An In atom (bonded to 6 O; 3.64 Å from the defect) at an O vacancy (charge 0; the missing O was bonded to 1 In, 1 Ga and 1 Zn; nearest metals Ga at 1.7 Å, Zn at 1.8 Å, In at 2.4 Å, Zn at 3.2 Å and In at 3.4 Å) in InGaZnO₄ in the amorphous phase was studied in r²SCAN (remark: not checked against measurements; a learned potential made the glass; with the core hole its sign may differ), where its In 1s XPS binding energy shift (initial-state approximation) referenced to the mean of all In sites in the defect-free film equals -0.40 eV and its defect-induced initial-state shift in the In 1s binding energy of the same atom equals -0.14 eV.
Within RPBE ΔSCF on r2SCAN+rVV10 geometries, a C atom (bonded to 3 H and C; one of 12 alike) of gaseous tetrakis(tert-butoxo)hafnium (Hf(OtBu)4) (in the isolated-molecule limit) (remark: its lab check passed, but lacked some of these elements) is found to have a C 1s core ionization energy (vacuum-level reference, calibrated using one measured peak) of 289.99 eV and a ΔBE(C 1s) vs. gas-phase CH₄ (reference C bonded to 4 H) of -0.85 eV.